Formula & Space group & Method & Remark & Mixing enthalpy with respect to Pm MgZn3O4 and Pm CdZn3O4 [meV/atom] \\
\hline
ordered Mg0.125Cd0.125Zn0.75O & #8 & PBE & doubtful: it includes the strain energy of another functional's geometry & 2.625 \\